r2SCAN run on amorphous ternary oxide containing indium and zinc in a mole ratio of 1 to 3, Zn atom (bonded to 4 O; 2.75 Å from the defect) at interstitial H (charge +1; as a hydroxyl; nearest metals Zn at 2.3 Å, In at 2.7 Å, Zn at 2.7 Å, Zn at 2.8 Å and In at 2.8 Å) (remark: such values missed their lab check; a learned potential made the glass) finished: quadrupole coupling C_Q of ⁶⁷Zn = 18.5 MHz, field-gradient asymmetry η = 0.57
r2SCAN run on amorphous In-Ga-Zn oxide (In:Ga:Zn = 2:1:2), Zn atom (bonded to 4 O; 3.60 Å from the defect) at an O vacancy (charge 0; the missing O was bonded to 2 In and 2 Zn; nearest metals Zn at 1.6 Å, Zn at 1.7 Å, In at 1.9 Å, In at 2.6 Å and Ga at 3.4 Å) (remark: such values missed their lab check; a learned potential made the glass) finished: quadrupole coupling C_Q of ⁶⁷Zn = 9.8 MHz, field-gradient asymmetry η = 0.62
HSE06 on r²SCAN geometries run on a-InGaZnO (In:Ga:Zn = 1:1:4), Zn atom (bonded to 4 O; 3.84 Å from the defect) at an O vacancy holding two H (charge 0; as two H on metals; the missing O was bonded to 1 Ga and 2 Zn; nearest metals Zn at 1.8 Å, Zn at 1.9 Å, Ga at 2.4 Å, Zn at 3.3 Å and Ga at 3.3 Å) (remark: such values missed their lab check; a learned potential made the glass) finished: quadrupole coupling C_Q of ⁶⁷Zn = 16.9 MHz
HSE06 on r²SCAN geometries run on a-InGaZnO (In:Ga:Zn = 5:1:6), Zn atom (bonded to 4 O at 1.96 to 2.06 Å), sample 3, generated by quenching, no defect introduced (remark: such values missed their lab check; a learned potential made the glass) finished: quadrupole coupling C_Q of ⁶⁷Zn = 14.1 MHz
LAK on r²SCAN geometries run on amorphous In-Ga-Zn oxide (In:Ga:Zn = 1:3:6), Zn atom (neighbours O at 1.88, 1.93, 2.01 and 2.03 Å; nearest metal Zn at 3.03 Å; 2.42 Å from the defect) at interstitial H (charge +1; as a hydroxyl; nearest metals Ga at 2.4 Å, Zn at 2.4 Å, Zn at 2.6 Å, Ga at 3.2 Å and Zn at 3.4 Å) (remark: such values missed their lab check; a learned potential made the glass) finished: quadrupole coupling C_Q of ⁶⁷Zn = -23.3 MHz, field-gradient asymmetry η = 0.70
LAK on r²SCAN geometries run on a-InGaZnO (In:Ga:Zn = 5:1:3), Zn atom (bonded to 4 O; to 5 O without the defect; 2.73 Å from the defect) at interstitial H (charge -1; as H on metal; nearest metals In at 1.8 Å, In at 2.3 Å, In at 2.4 Å, Zn at 2.7 Å and In at 3.4 Å) (remark: such values missed their lab check; a learned potential made the glass; usually not the lowest form at this charge; includes a lasting rearrangement of the glass) finished: quadrupole coupling C_Q of ⁶⁷Zn = 27.9 MHz
LAK on r²SCAN geometries run on non-crystalline InGaZnO4, Zn atom (bonded to 5 O; 2.68 Å from the defect) at interstitial H (charge -1; as H on metal; nearest metals In at 2.1 Å, In at 2.1 Å, Zn at 2.7 Å, Ga at 2.7 Å and In at 2.7 Å) (remark: such values missed their lab check; a learned potential made the glass; usually not the lowest form at this charge) finished: quadrupole coupling C_Q of ⁶⁷Zn = -19.0 MHz
LAK on r²SCAN geometries run on amorphous In-Ga-Zn oxide (In:Ga:Zn = 3:1:2), Zn atom (bonded to 4 O; 2.48 Å from the defect) at interstitial H (charge -1; as a hydroxyl; nearest metals Zn at 2.3 Å, Zn at 2.5 Å, In at 2.6 Å, In at 2.6 Å and In at 2.9 Å) (remark: such values missed their lab check; a learned potential made the glass; it may ionize in a larger cell; metals trap two of the electrons, and in HSE06 such forms are almost never as stable as charge +1) finished: quadrupole coupling C_Q of ⁶⁷Zn = -18.8 MHz
r2SCAN run on a-InGaZnO (In:Ga:Zn = 1:3:2), Zn atom (bonded to 4 O at 1.95 to 2.05 Å), sample 1, generated by quenching, no defect introduced (remark: such values missed their lab check; a learned potential made the glass) finished: quadrupole coupling C_Q of ⁶⁷Zn = 20.7 MHz, field-gradient asymmetry η = 0.54
r2SCAN run on a-InGaZnO (In:Ga:Zn = 2:3:1), Zn atom (bonded to 4 O; 3.52 Å from the defect) at an O vacancy holding one H (charge -1; as H on metal; the missing O was bonded to 1 In and 2 Ga; nearest metals Ga at 2.0 Å, In at 2.1 Å, Ga at 2.2 Å, Ga at 2.6 Å and Ga at 3.4 Å) (remark: such values missed their lab check; a learned potential made the glass; it may ionize in a larger cell; metals trap two of the electrons, and in HSE06 such forms are almost never as stable as charge +1) finished: quadrupole coupling C_Q of ⁶⁷Zn = -33.0 MHz, field-gradient asymmetry η = 0.62
HSE06 on r²SCAN geometries run on amorphous In-Ga-Zn oxide (In:Ga:Zn = 2:1:1), Zn atom (bonded to 5 O; to 4 O without the defect; 3.57 Å from the defect) at an O vacancy (charge 0; the missing O was bonded to 2 In and 2 Zn; nearest metals Zn at 1.6 Å, In at 1.9 Å, In at 2.2 Å, Zn at 2.4 Å and In at 3.5 Å) (remark: such values missed their lab check; a learned potential made the glass) finished: quadrupole coupling C_Q of ⁶⁷Zn = 14.0 MHz
r2SCAN run on amorphous In-Zn oxide (In:Zn = 1:1), Zn atom (neighbours O at 1.97, 2.00 and 2.07 Å; H at 1.65 Å; nearest metal Zn at 2.67 Å; 1.65 Å from the defect) at interstitial H (charge -1; as H on metal; nearest metals Zn at 1.6 Å, In at 1.9 Å, Zn at 2.4 Å, Zn at 2.7 Å and In at 2.8 Å) (remark: such values missed their lab check; a learned potential made the glass; usually not the lowest form at this charge) finished: quadrupole coupling C_Q of ⁶⁷Zn = 34.5 MHz, field-gradient asymmetry η = 0.36
r2SCAN run on amorphous ternary oxide containing gallium and zinc in a mole ratio of 1 to 2, Zn atom (bonded to 4 O; 3.13 Å from the defect) at interstitial H (charge -1; as H on metal; nearest metals Zn at 1.7 Å, Zn at 1.7 Å, Zn at 2.8 Å, Ga at 2.8 Å and Zn at 3.1 Å) (remark: such values missed their lab check; a learned potential made the glass; usually not the lowest form at this charge) finished: quadrupole coupling C_Q of ⁶⁷Zn = 30.7 MHz, field-gradient asymmetry η = 0.31
LAK on r²SCAN geometries run on amorphous In-Ga-Zn oxide (In:Ga:Zn = 3:1:1), Zn atom (bonded to 4 O at 1.88 to 2.10 Å), defect-free, quenched sample 3 (remark: such values missed their lab check; a learned potential made the glass; the sign means little, as η is near 1) finished: quadrupole coupling C_Q of ⁶⁷Zn = -24.8 MHz
HSE06 on r²SCAN geometries run on a-InGaZnO (In:Ga:Zn = 1:1:2), Zn atom (bonded to 4 O; 3.40 Å from the defect) at an O vacancy holding one H (charge +1; as H on metal; the missing O was bonded to 2 Ga and 1 Zn; nearest metals Ga at 1.8 Å, Ga at 2.1 Å, Ga at 3.2 Å, Zn at 3.4 Å and Zn at 3.4 Å) (remark: such values missed their lab check; a learned potential made the glass; includes a lasting rearrangement of the glass) finished: quadrupole coupling C_Q of ⁶⁷Zn = -19.5 MHz
HSE06 on r²SCAN geometries run on amorphous Ga-Zn oxide (Ga:Zn = 1:5), Zn atom (bonded to 4 O; 2.92 Å from the defect) at an O vacancy holding two H (charge +2; as one H on metal and a hydroxyl; the missing O was bonded to 4 Zn; nearest metals Zn at 2.1 Å, Zn at 2.2 Å, Zn at 2.3 Å, Zn at 2.8 Å and Zn at 3.7 Å) (remark: such values missed their lab check; a learned potential made the glass; the sign means little, as η is near 1) finished: quadrupole coupling C_Q of ⁶⁷Zn = -5.8 MHz
HSE06 on r²SCAN geometries run on a-InGaZnO (In:Ga:Zn = 4:2:3), Zn atom (bonded to 4 O; 3.39 Å from the defect) at an O vacancy holding one H (charge -1; as H on metal; the missing O was bonded to 1 In, 1 Ga and 1 Zn; nearest metals Zn at 1.8 Å, In at 1.8 Å, In at 2.8 Å, In at 2.9 Å and Ga at 3.1 Å) (remark: such values missed their lab check; a learned potential made the glass; metals trap two of the electrons, and in HSE06 such forms are almost never as stable as charge +1) finished: quadrupole coupling C_Q of ⁶⁷Zn = 18.4 MHz
HSE06 on r²SCAN geometries run on amorphous ternary oxide containing indium and zinc in a mole ratio of 1 to 2, Zn atom (bonded to 4 O; 2.60 Å from the defect) at interstitial H (charge -1; as a hydroxyl; nearest metals Zn at 2.5 Å, Zn at 2.5 Å, Zn at 2.6 Å, Zn at 2.6 Å and In at 2.7 Å) (remark: such values missed their lab check; a learned potential made the glass; it may ionize in a larger cell; metals trap two of the electrons, and in HSE06 such forms are almost never as stable as charge +1) finished: quadrupole coupling C_Q of ⁶⁷Zn = 35.7 MHz
LAK on r²SCAN geometries run on a-InGaZnO (In:Ga:Zn = 2:1:3), Zn atom (bonded to 4 O; to 5 O without the defect; 3.03 Å from the defect) at an O vacancy holding two H (charge 0; as two H on metals; the missing O was bonded to 1 In and 2 Zn; nearest metals Zn at 2.2 Å, In at 2.2 Å, Zn at 2.4 Å, In at 2.9 Å and Zn at 3.2 Å) (remark: such values missed their lab check; a learned potential made the glass) finished: quadrupole coupling C_Q of ⁶⁷Zn = -14.2 MHz
r2SCAN run on amorphous ternary oxide containing indium and zinc in a mole ratio of 1 to 5, Zn atom (bonded to 4 O; 3.23 Å from the defect) at an O vacancy holding one H (charge -1; as H on metal; the missing O was bonded to 4 Zn; nearest metals Zn at 1.8 Å, Zn at 1.9 Å, Zn at 2.4 Å, Zn at 2.6 Å and Zn at 3.2 Å) (remark: such values missed their lab check; a learned potential made the glass; it may ionize in a larger cell; metals trap two of the electrons, and in HSE06 such forms are almost never as stable as charge +1) finished: quadrupole coupling C_Q of ⁶⁷Zn = 21.0 MHz, field-gradient asymmetry η = 0.56
r2SCAN run on amorphous Ga-Zn oxide (Ga:Zn = 1:1), Zn atom (bonded to 4 O; to 5 O without the defect; 2.90 Å from the defect) at an O vacancy holding two H (charge +2; as one H on metal and a hydroxyl; the missing O was bonded to 2 Ga and 2 Zn; nearest metals Ga at 1.8 Å, Zn at 2.6 Å, Zn at 2.9 Å, Ga at 3.0 Å and Zn at 3.1 Å) (remark: such values missed their lab check; a learned potential made the glass; the sign means little, as η is near 1) finished: quadrupole coupling C_Q of ⁶⁷Zn = -15.0 MHz, field-gradient asymmetry η = 0.98
r²SCAN with semicore states run on a-InGaZnO (In:Ga:Zn = 2:2:1), Zn atom (bonded to 4 O at 1.89 to 2.02 Å), sample 3, generated by quenching, no defect introduced (remark: such values missed their lab check; a learned potential made the glass) finished: quadrupole coupling C_Q of ⁶⁷Zn = -25.7 MHz
LAK on r²SCAN geometries run on amorphous ternary oxide containing gallium and zinc in a mole ratio of 2 to 1, Zn atom (bonded to 4 O; 2.70 Å from the defect) at an O vacancy holding two H (charge 0; as two H on metals; the missing O was bonded to 3 Ga; nearest metals Ga at 1.6 Å, Ga at 2.2 Å, Ga at 3.1 Å, Zn at 3.2 Å and Ga at 3.3 Å) (remark: such values missed their lab check; a learned potential made the glass) finished: quadrupole coupling C_Q of ⁶⁷Zn = 17.3 MHz
r²SCAN with semicore states run on amorphous ternary oxide containing gallium and zinc in a mole ratio of 5 to 1, Zn atom (bonded to 4 O at 1.90 to 1.98 Å), sample 1, generated by quenching, no defect introduced (remark: such values missed their lab check; a learned potential made the glass) finished: quadrupole coupling C_Q of ⁶⁷Zn = -12.9 MHz